Computed values

* CuCoIrTi in No. 216: PBEsol a 5.885 angstrom, density ρ 11.82 g cm⁻³, mean nearest-neighbor separation 2.548 angstrom
* HgCuAgGeS₄ in No. 82, under uniaxial strain of -3% in the [100] direction: PBEsol mean atomic volume 20.8 Å³ per atom
* CuHSe in No. 40: HSE06 strong-absorption onset (α = 10 μm⁻¹) 2.873 eV, reflectance (589 nm) 27.53 %, refractive index at 589 nm 3.201, imaginary part of the refractive index at 589 nm 0.143, refractive index at 193 nm 2.236, imaginary part of the refractive index at 193 nm 1.547
* calcium metaniobate in No. 12: MACE-MPA-0 (machine-learned potential) isotropic shear modulus μ (Hill approximation) 45.81 GPa, VRH Young's modulus 117.6 GPa, νH 0.283, polycrystalline P-wave velocity 6.057 km/s, polycrystalline shear wave velocity 3.331 km/s, Debye temperature from elastic constants 454.5 K
* Cu₂VZrSi₄ in No. 99: HSE06 mean atomic volume 13.9 Å³ per atom
* SrRuTeO6 in P312, -2.25% biaxial strain in the (0001) plane: PBEsol mean atomic volume 13.8 Å³ per atom
* VNbHf₂N₄ in No. 2, P1̄ ordering, 80% unlike pairs: PBEsol near-Fermi-level density of states (DOS, window half-width ≈ 0.4 eV) 0.283 states/eV per atom, relative energy vs. Cm ordering -3.463 meV per atom
* NiPt₃Mo in No. 15: EAM (force field) (remark: without LO-TO splitting) highest phonon wavenumber at q = 0 (without LO–TO splitting) 209 cm⁻¹
* Zr₃ZnC₂ in No. 194: PET-OMat-S (machine-learned potential) bulk elastic modulus 121 GPa
* lanthanum stannate pyrochlore, under uniaxial strain of -2% in the [001] direction: PBE0 theoretical Eg 5.11 eV [experiment: unstrained La2Sn2O7 (pyrochlore, Fd-3m): band gap 4.3 eV]
* B2 rhodium aluminide in No. 221, +2% (110) biaxial strain: TPSS theoretical Eg 0.00 eV
* Al₄Ga₃P₆As in No. 160, +3.6% (0001) biaxial strain: MACE-MPA-0 (machine-learned potential) E(ε) − E(0) 29.80 meV per atom, average in-plane stress (σxx + σyy)/2 (tensile > 0) 5.962 GPa
* BiBa₂AsO₆ in No. 148, in the Ba₂BiSbO₆ lattice: rMS-RPBEl me* 0.28 mₑ
* CuNa₅N₂ in No. 139, under uniaxial strain of +0.5% in the [001] direction: r²SCAN mean atomic volume 23.1 Å³ per atom
* ScLiK₂Br₆ in No. 87, -0.75% (001) biaxial strain: PBEsol theoretical Eg 3.17 eV
* W2Mo2SeTe7 in P3m1: GLLB-SC me* 0.71 mₑ
* CuGa2S4 in P-3m1: r2SCAN+rVV10 mean atomic volume 19.6 Å³ per atom
* InAu₆Sr₂ in No. 225, at 0.5 gigapascals: PBEsol mean atomic volume 23.0 Å³ per atom
* silicon dioxide in No. 19, +0.5% (001) biaxial strain: Tersoff (force field) E(ε) − E(0) 0.172 meV per atom, average in-plane stress (σxx + σyy)/2 (tensile > 0) 0.367 GPa
* lithium monouranate in No. 65: r²SCAN lowest zone-centre optic mode frequency (negative when imaginary) -110.5 cm⁻¹
* Nb₂Hf₂B₃ in No. 12, +2% (001) biaxial strain: PBEsol near-Fermi-level density of states (DOS, window half-width ≈ 0.2 eV) 0.465 states/eV per atom, E(ε) − E(0) 10.55 meV per atom, average in-plane stress (σxx + σyy)/2 (tensile > 0) 6.015 GPa
* In3Ga5N7Sb in Pm: r²SCAN mean atomic volume 15.6 Å³ per atom
* WCrN₂ in No. 25, under biaxial strain of +1.6% in the (001) plane, other dimensions fixed: r2SCAN+rVV10 near-Fermi-level density of states (DOS, window half-width ≈ 0.2 eV) 0.679 states/eV per atom, mean carrier speed at the Fermi energy 3.138 10⁵ m/s
* Rh₇Ir in No. 225: BLYP E_form -0.01 eV per atom